Q: What does unimolecular rate theory on ωB97M(2)//PBE0-D3(BJ) give for gaseous H2O (10 Pa partial pressure, N$_{2}$ buffer gas at 100 Pa) (remark: the same calculation in ωB97M-V missed its lab check on main-group rates)?
A: The log10 of an upper bound on the total one-step unimolecular decomposition rate in s⁻¹ (100 °C) is -60.2, the log10 of an upper bound on the total one-step unimolecular decomposition rate in s⁻¹ (200 °C) is -45.7, the log10 of an upper bound on the total one-step unimolecular decomposition rate in s⁻¹ (300 °C) is -36.3 and the log10 of an upper bound on the total one-step unimolecular decomposition rate in s⁻¹ (400 °C) is -29.6.

Q: What does unimolecular rate theory on r2SCAN-D4//PBE0-D3(BJ) give for gaseous CH3C(O)CHCO (10 Pa partial pressure, N$_{2}$ buffer gas at 100 Pa) (remark: the same calculation in ωB97M-V missed its lab check on main-group rates; faster routes may be missing; the fastest channel needs a change of spin, so may be far slower)?
A: The log10 of an upper bound on the total one-step unimolecular decomposition rate in s⁻¹ (100 °C) is -25.6, the log10 of an upper bound on the total one-step unimolecular decomposition rate in s⁻¹ (200 °C) is -16.2, the log10 of an upper bound on the total one-step unimolecular decomposition rate in s⁻¹ (300 °C) is -10.1, the log10 of an upper bound on the total one-step unimolecular decomposition rate in s⁻¹ (400 °C) is -5.8 and the temperature at which an upper bound on the total one-step unimolecular decomposition rate reaches 0.01 s⁻¹ is 535 °C.

Q: What does unimolecular rate theory on ωB97M-V//PBE0-D3(BJ) give for gaseous cyclo[C(CH(CH3)2)CH2CH2CH(CH3)CH2CH] (10 Pa partial pressure, N$_{2}$ buffer gas at 100 Pa) (remark: this method missed its lab check on main-group rates; faster routes may be missing)?
A: The log10 of an upper bound on the total one-step unimolecular decomposition rate in s⁻¹ (100 °C) is -24.1, the log10 of an upper bound on the total one-step unimolecular decomposition rate in s⁻¹ (200 °C) is -15.1, the log10 of an upper bound on the total one-step unimolecular decomposition rate in s⁻¹ (300 °C) is -9.0, the log10 of an upper bound on the total one-step unimolecular decomposition rate in s⁻¹ (400 °C) is -4.8 and the temperature at which an upper bound on the total one-step unimolecular decomposition rate reaches 0.01 s⁻¹ is 490 °C.

Task: estimate the unimolecular rate theory on ωB97M(2)//PBE0-D3(BJ) result for gaseous Ir(C2H4)2Cp (10 Pa partial pressure, N$_{2}$ buffer gas at 100 Pa) (remark: the same calculation in ωB97M-V missed its lab check on main-group rates).
Answer: log10 of an upper bound on the total one-step unimolecular decomposition rate in s⁻¹ (100 °C) -11.7, log10 of an upper bound on the total one-step unimolecular decomposition rate in s⁻¹ (200 °C) -5.3, log10 of an upper bound on the total one-step unimolecular decomposition rate in s⁻¹ (300 °C) -1.2, log10 of an upper bound on the total one-step unimolecular decomposition rate in s⁻¹ (400 °C) 1.8 and temperature at which an upper bound on the total one-step unimolecular decomposition rate reaches 0.01 s⁻¹ 275 °C

Task: estimate the unimolecular rate theory on ωB97M(2)//PBE0-D3(BJ) result for gaseous CH3CH(CH3)NCHCHNH (10 Pa partial pressure, N$_{2}$ buffer gas at 100 Pa) (remark: the same calculation in ωB97M-V missed its lab check on main-group rates; faster routes may be missing).
Answer: log10 of an upper bound on the total one-step unimolecular decomposition rate in s⁻¹ (100 °C) -24.2, log10 of an upper bound on the total one-step unimolecular decomposition rate in s⁻¹ (200 °C) -15.0, log10 of an upper bound on the total one-step unimolecular decomposition rate in s⁻¹ (300 °C) -8.9, log10 of an upper bound on the total one-step unimolecular decomposition rate in s⁻¹ (400 °C) -4.7 and temperature at which an upper bound on the total one-step unimolecular decomposition rate reaches 0.01 s⁻¹ 480 °C

Task: estimate the unimolecular rate theory on ωB97M(2)//PBE0-D3(BJ) result for gaseous SiI3CH3 (10 Pa partial pressure, N$_{2}$ buffer gas at 100 Pa) (remark: the same calculation in ωB97M-V missed its lab check on main-group rates).
Answer: log10 of an upper bound on the total one-step unimolecular decomposition rate in s⁻¹ (100 °C) -24.4, log10 of an upper bound on the total one-step unimolecular decomposition rate in s⁻¹ (200 °C) -15.5, log10 of an upper bound on the total one-step unimolecular decomposition rate in s⁻¹ (300 °C) -9.8, log10 of an upper bound on the total one-step unimolecular decomposition rate in s⁻¹ (400 °C) -5.8 and temperature at which an upper bound on the total one-step unimolecular decomposition rate reaches 0.01 s⁻¹ 545 °C

Q: What does unimolecular rate theory on CCSD(T)//PBE0-D3(BJ) give for gaseous TiBr4 (10 Pa partial pressure, N$_{2}$ buffer gas at 100 Pa) (remark: the same calculation in ωB97M-V missed its lab check on main-group rates)?
A: The log10 of an upper bound on the total one-step unimolecular decomposition rate in s⁻¹ (100 °C) is -27.1, the log10 of an upper bound on the total one-step unimolecular decomposition rate in s⁻¹ (200 °C) is -18.2, the log10 of an upper bound on the total one-step unimolecular decomposition rate in s⁻¹ (300 °C) is -12.6, the log10 of an upper bound on the total one-step unimolecular decomposition rate in s⁻¹ (400 °C) is -8.8 and the temperature at which an upper bound on the total one-step unimolecular decomposition rate reaches 0.01 s⁻¹ is 730 °C.

Task: estimate the unimolecular rate theory on r2SCAN-D4//PBE0-D3(BJ) result for gaseous MoO2I (10 Pa partial pressure, N$_{2}$ buffer gas at 100 Pa) (remark: the same calculation in ωB97M-V missed its lab check on main-group rates).
Answer: log10 of an upper bound on the total one-step unimolecular decomposition rate in s⁻¹ (100 °C) -30.7, log10 of an upper bound on the total one-step unimolecular decomposition rate in s⁻¹ (200 °C) -21.7, log10 of an upper bound on the total one-step unimolecular decomposition rate in s⁻¹ (300 °C) -15.9 and log10 of an upper bound on the total one-step unimolecular decomposition rate in s⁻¹ (400 °C) -11.9

Task: estimate the unimolecular rate theory on CCSD(T)//PBE0-D3(BJ) result for gaseous MoOF (10 Pa in 100 Pa of N2) (remark: the same calculation in ωB97M-V missed its lab check on main-group rates).
Answer: log10 of an upper bound on the total one-step unimolecular decomposition rate in s⁻¹ (100 °C) -71.5, log10 of an upper bound on the total one-step unimolecular decomposition rate in s⁻¹ (200 °C) -54.3, log10 of an upper bound on the total one-step unimolecular decomposition rate in s⁻¹ (300 °C) -43.2 and log10 of an upper bound on the total one-step unimolecular decomposition rate in s⁻¹ (400 °C) -35.3

Q: What does unimolecular rate theory on CCSD(T)//PBE0-D3(BJ) give for gaseous SiBr3I (10 Pa partial pressure, N$_{2}$ buffer gas at 100 Pa) (remark: the same calculation in ωB97M-V missed its lab check on main-group rates)?
A: The log10 of an upper bound on the total one-step unimolecular decomposition rate in s⁻¹ (100 °C) is -23.6, the log10 of an upper bound on the total one-step unimolecular decomposition rate in s⁻¹ (200 °C) is -15.6, the log10 of an upper bound on the total one-step unimolecular decomposition rate in s⁻¹ (300 °C) is -10.5, the log10 of an upper bound on the total one-step unimolecular decomposition rate in s⁻¹ (400 °C) is -7.1 and the temperature at which an upper bound on the total one-step unimolecular decomposition rate reaches 0.01 s⁻¹ is 645 °C.

Q: What does unimolecular rate theory on r2SCAN-D4//PBE0-D3(BJ) give for gaseous CH2CHC(O)CHCHCCH (10 Pa in 100 Pa of N2) (remark: the same calculation in ωB97M-V missed its lab check on main-group rates; faster routes may be missing)?
A: The log10 of an upper bound on the total one-step unimolecular decomposition rate in s⁻¹ (100 °C) is -25.7, the log10 of an upper bound on the total one-step unimolecular decomposition rate in s⁻¹ (200 °C) is -16.0, the log10 of an upper bound on the total one-step unimolecular decomposition rate in s⁻¹ (300 °C) is -9.6, the log10 of an upper bound on the total one-step unimolecular decomposition rate in s⁻¹ (400 °C) is -5.2 and the temperature at which an upper bound on the total one-step unimolecular decomposition rate reaches 0.01 s⁻¹ is 495 °C.

Task: estimate the unimolecular rate theory on r2SCAN-D4//PBE0-D3(BJ) result for gaseous CH3CH(CH3)NCHCH3 (10 Pa partial pressure, N$_{2}$ buffer gas at 100 Pa) (remark: the same calculation in ωB97M-V missed its lab check on main-group rates; faster routes may be missing).
Answer: log10 of an upper bound on the total one-step unimolecular decomposition rate in s⁻¹ (100 °C) -18.2, log10 of an upper bound on the total one-step unimolecular decomposition rate in s⁻¹ (200 °C) -10.1, log10 of an upper bound on the total one-step unimolecular decomposition rate in s⁻¹ (300 °C) -4.8, log10 of an upper bound on the total one-step unimolecular decomposition rate in s⁻¹ (400 °C) -1.1 and temperature at which an upper bound on the total one-step unimolecular decomposition rate reaches 0.01 s⁻¹ 370 °C